Calculated properties

RPBE run on W Σ7 (321)[-111] symmetric tilt GB (bcc) containing Co, solute coverage of one atom per 0.94 nm² (remark: the same calculation in r2SCAN missed its lab check) finished: solute segregation energy to the lowest-energy site from a substitutional site in bulk W (negative if bound) = -1.12 eV